Simulation summary

Formula & Symmetry & System & Functional & Remark & Result & experimental value \\
\hline
lanthanum vanadium nitride LaVN3 & P1 & - & r2SCAN meta-GGA & - & lattice thermal conductivity along the most conductive direction at 300 K (BTE, r2SCAN) 8.68 W/(m·K) & - \\
magnesium hafnium nitride MgHf3N4 & Pm-3m & - & the Boltzmann equation for a metal (on r²SCAN's electron-phonon coupling, with PBEsol's spin-orbit correction) & - & electronic mean free path ℓ at T = 300 K 7.9 nm; phonon-limited electrical resistivity at 300 K 16.50 micro-ohm cm; 300 K resistivity of 8-nm-wide square nanowires from r2SCAN, corrected for spin-orbit interaction where applicable 25.0 micro-ohm cm; Drude relaxation time at 300 K (r2SCAN, with any spin-orbit correction) 6.6 fs; r2SCAN electrical resistivity anisotropy ratio (max/min, including any SOC correction) 1.00; minimum over directions of the phonon-limited resistivity ρ at 300 K (r2SCAN, with SOC correction if any) 16.50 micro-ohm cm & - \\
yttrium platinum aluminum germanide Y3PtAl3Ge2 & P-62m & - & r2SCAN meta-GGA & - & minimum over directions of the r2SCAN phonon-limited resistivity ρ at 300 K 70.39 micro-ohm cm; r2SCAN electrical resistivity anisotropy ratio (max/min) 1.36; phonon contribution to the resistivity at 77 K (Ziman formula, r2SCAN meta-GGA) 12.00 micro-ohm cm; r2SCAN phonon-limited TCR at 300 K 0.364 % per K; τ_Drude (300 K, r2SCAN) 6.4 fs; Drude plasma frequency calculated with r2SCAN 3.15 eV & - \\
magnesium nickel oxide MgNi9O10 & P-1 & - & r²SCAN+U & - & incompressibility 208 GPa & - \\
AgBiP2Se6 & R-3 & - & HSE06 with spin-orbit coupling & - & minimum direct gap minus fundamental gap from HSE06 with spin-orbit coupling 0.00 eV; HSE06 energy gap without minus with spin-orbit interaction 0.45 eV & - \\
Nd-Fe-Al compound NdFe2Al & Pmma & - & r²SCAN+rVV10 & 4f moments left out; the magnetic order is undecided & largest atom-resolved magnetic moment 2.51 μ_B; volume magnetization μ0M 0.66 T; absolute spin polarisation at the Fermi level 1 %; min(E_non-FM) − EFM 1 meV per magnetic atom & - \\
scandium silicide Sc5Si3 & P6_3/mcm & - & r2SCAN meta-GGA & - & volume 19.6 Å³ per atom & - \\
Al8BC5 & R-3m & - & isotropic Eliashberg theory in r²SCAN & - & isotropic Migdal–Eliashberg critical temperature 0.0 K & - \\
monoclinic hafnium(IV) oxide & - & - & r²SCANh, of the electrons alone, at long wavelengths & - & birefringence Δn 0.079; index of refraction (n) 2.084 & HfO2 (monoclinic, P21/c): refractive index = 1.88 (film, at 630 nm, sputtered 120 min, 410 nm thick, spectrophotometry) \\
magnesium manganese gallium oxide MgMn2Ga2O8 & Imm2 & - & r²SCAN+U & - & enthalpy of formation -2.12 eV/atom & - \\
Zr-Co-Ni compound Zr2CoNi & Fm-3m & - & r2SCAN meta-GGA & - & density ρ 7.58 g/cm^3; energy relative to competing phases 85 meV atom⁻¹; cohesive energy per atom 5.49 eV/atom; DOS at EF 0.79 per eV per atom & - \\
LaSb3O9 & Cmcm & - & HSE06 hybrid DFT & - & calculated energy band gap 3.59 eV & - \\
calcium zirconium oxide Ca6ZrO8 & Fm-3m & - & r2SCAN meta-GGA & - & density ρ 3.51 g/cm^3; energy relative to competing phases 16 meV atom⁻¹; cohesive energy per atom 6.06 eV/atom & - \\
copper zinc gallium telluride CuZn2GaTe4 & I-42m & - & r2SCAN meta-GGA & - & κ_lat along the a axis at 300 K from the phonon Boltzmann equation in r2SCAN 12.21 W/(m·K); b-axis κl at T = 300 K obtained by solving the BTE with the r²SCAN functional 12.21 W/(m·K); r2SCAN BTE lattice thermal conductivity along c at 300 K 12.10 W/(m·K); Λ50 at 300 K (phonon BTE, r2SCAN) 182.4 nm; average lattice thermal conductivity κL at 300 K without isotope scattering (Boltzmann transport equation, r2SCAN) 12.47 W/(m·K); four-phonon contribution to the total scattering rate of heat-carrying phonons at 300 K (BTE, r2SCAN) 15.0 % & - \\
La2W3O12 & C2/c & - & r2SCAN meta-GGA & - & Λ50 at 300 K (phonon BTE, r2SCAN) 18.9 nm; four-phonon contribution to the total scattering rate of heat-carrying phonons at 300 K (BTE, r2SCAN) 10.2 % & - \\
RbLiZnS2 & I-4m2 & - & r²SCAN+rVV10 & - & volume 21.2 Å³ per atom & - \\
zinc manganese telluride ZnMn2Te4 & Fd-3m & - & r2SCAN meta-GGA & - & spectral bandwidth of optical hyperbolicity 0.00 eV; CIE 1976 a,b chroma 1; L* value 59; a* -1; CIELAB yellow-blue coordinate b* -1; minimum plasma energy over polarizations 2.35 eV & - \\
distrontium iridium tetroxide (Sr2IrO4) & I4/mmm & - & r²SCAN+DMFT at 600 K with no U on the anions, paramagnetic, from the conductivity under 0.5 eV & - & plasma energy ħω_p from σ1(ω) below 0.5 eV in dynamical mean-field theory 2.48 eV & - \\
calcium gallium phosphide CaGa2P2 & P6_3/mmc & - & HSE06 hybrid DFT & - & volume 21.1 Å³ per atom & - \\
Ag3AuTe2 & I4132 & (110) surface & r2SCAN meta-GGA & may be polar & E_surf 0.35 J/m^2 & - \\
calcium-ferrite-type CaGa2O4 & Pnma & - & r²SCAN0, of the electrons alone, at long wavelengths & - & birefringence Δn 0.034; index of refraction (n) 1.898 & CaGa2O4 (phase not stated): refractive index = 1.778 (at 589 nm, greatest principal value) \\
Ba-Ag-Sn compound BaAg2Sn2 & C2/m & nonmagnetic calculation & r²SCAN+rVV10 & - & density ρ 7.40 g/cm^3; cohesive energy per atom 3.55 eV/atom; DOS at EF 0.349 per eV per atom & BaAg2Sn2 (ThCr2Si2 type, I4/mmm): density = 7.47 g/cm³ (X-ray density, X-ray diffraction) \\
B20 osmium monosilicide & - & - & r2SCAN meta-GGA & - & κ_lat along the a axis at 300 K from the phonon Boltzmann equation in r2SCAN 17.08 W/(m·K); b-axis κl at T = 300 K obtained by solving the BTE with the r²SCAN functional 17.08 W/(m·K); r2SCAN BTE lattice thermal conductivity along c at 300 K 17.08 W/(m·K); Λ50 at 300 K (phonon BTE, r2SCAN) 50.6 nm; average lattice thermal conductivity κL at 300 K without isotope scattering (Boltzmann transport equation, r2SCAN) 17.37 W/(m·K); four-phonon contribution to the total scattering rate of heat-carrying phonons at 300 K (BTE, r2SCAN) 5.5 % & - \\
magnesium vanadium oxide Mg8V5O16 & C2/m & - & r²SCAN+U & - & enthalpy of formation -2.72 eV/atom & - \\